The (101) surface of Ba3In2O6 in No. 139 (4.1 Å slab) was studied in MACE-MPA-0+D3(BJ) (machine-learned potential), where its surface energy per unit area equals 0.87 J/m2.